Computed values

Crystal, Space group, Case, Method, Result
trigonal lutetium yttrium carbide (Lu2YC), "P-3m1, No. 164", -, r2SCAN+D4, Wulff-shape surface energy Σγ_hkl A_hkl/ΣA_hkl 1.25 J/m2; area fraction of the dominant facet family in the Wulff shape 36 %; flatness of the minimum-surface-energy crystal shape 1.19; crystal elongation from the Wulff construction 1; formation energy E_f of 5 nm NPs -0.109 eV atom⁻¹
monoclinic ScZr3C3Br2, "P2/m, No. 10", -, DFT-PBEsol, net magnetic moment μ 0.00 μB per atom
Zr5CTe3, Pmm2, -, DFT (r2SCAN), density 7.20 g/cm3; formation energy with respect to competing phases 134 meV per atom; crystal binding energy relative to isolated atoms 5.59 eV atom⁻¹; total density of states (TDOS) at E_F 0.50 per eV per atom
monoclinic TeSe2, "C2, No. 5", -, r2SCAN+rVV10, elastic shear modulus 13 GPa; modulus of elasticity 34 GPa
fluorite-type PtAl2(110) surface, "Fm-3m, No. 225", -, DFT (r2SCAN), surface energy per unit area 1.50 J/m2
monoclinic lead titanium oxide (Pb2Ti3O8), "C2/m, No. 12", -, r2SCAN+rVV10, elastic shear modulus 41 GPa; modulus of elasticity 107 GPa
tetragonal Mg2Zr7O2N7, "I4/mmm, No. 139", -, "a learned potential, on a structure that the potential relaxed and DFT didn't", "mean atomic volume of the structure optimised with a machine-learned potential and not with DFT 11.44 Å3/atom; formation energy from a machine-learning potential on its own relaxed structure without DFT relaxation -2.116 eV atom⁻¹; MLIP energy above competing phases (MLIP-relaxed structure, no DFT relaxation) 65 meV per atom"
LaMnSi, P4/nmm, -, hybrid DFT (HSE06), atomic volume 22.8 Å3/atom
orthorhombic Ti2GeSi3, "Pmma, No. 51", -, "r2SCAN, Reuss's bound at 300 K", r2SCAN Reuss-averaged bulk modulus at 300 K 119.3 GPa
hexagonal zirconium aluminum bismuth nitride (Zr4AlBi2N2), "P6_3/mmc, No. 194", -, DFT (r2SCAN), atomic volume 19.6 Å3/atom
orthorhombic nickel zinc nitride (Ni8Zn2N3), "Cmmm, No. 65", -, DFT (r2SCAN), density 8.12 g/cm3; formation energy with respect to competing phases 34 meV per atom; crystal binding energy relative to isolated atoms 4.29 eV atom⁻¹; total density of states (TDOS) at E_F 0.62 per eV per atom
monoclinic tungsten iridium boride (W4IrB4), "C2/m, No. 12", (112) face, DFT (r2SCAN), surface energy per unit area 2.37 J/m2